Within DFT-PBEsol, Nb$_{4}$Au(001) (#12) (16.2 Å film) is found to have a calculated band gap of 0.00 eV.
A N dopant on a S site (site 2 of 3) in NbW$_{2}$S$_{3}$Te$_{3}$ (#8) (1 in 9) was studied in rVV10, where its density of states within about 0.4 eV of the Fermi level equals 0.411 states/eV per atom.
A neutral La-on-Tl antisite (LaTl) (site 1 of 2) in RbLaTl2I6 (R3, No. 146) (30 atoms per supercell) was studied in DFT-PBEsol, where its net spin moment of the cell equals 1.95 μB and its largest spin moment on one atom equals 0.464 μB.
Within DFT-HSE06, LiBaP(11$\bar{2}$0) (#187) (8.7 Å film) is found to have a calculated band gap of 1.14 eV.